First-principles data

Formula, Space group, Case, Theory, Remark, Result
Ba3SiO5, I4/mcm, (100) surface, RPBE, "on (100), next to Ba and O", "RPBE energy barrier for dissociative chemisorption of H2(g) 0.23 eV; transition-state energy ETS for dissociative adsorption of H2 with the RPBE functional 0.23 eV; E_ads(dissociated H2, adjacent fragments, RPBE) -0.06 eV"
Nb2Ta5Te(1 0 0) surface, P2_1/c, -, RPBE, "on (100), nearest to Nb", RPBE energy barrier for dissociative chemisorption of H2(g) 0.76 eV
Zr6Ge2Si9P(0 0 1) surface, P-1, -, RPBE, "on (001), next to P and Zr", RPBE energy barrier for dissociative chemisorption of H2(g) 0.78 eV; transition-state energy ETS for dissociative adsorption of H2 with the RPBE functional 0.78 eV
CoRhGe2, Pmn21, (101) surface, RPBE, "on the second side of (101), nearest to Co", "RPBE energy barrier for dissociative chemisorption of H2(g) 0.12 eV; dissociation barrier of adsorbed H2 (RPBE) 0.18 eV; transition-state energy ETS for dissociative adsorption of H2 with the RPBE functional 0.00 eV; E_ads(dissociated H2, adjacent fragments, RPBE) -0.07 eV"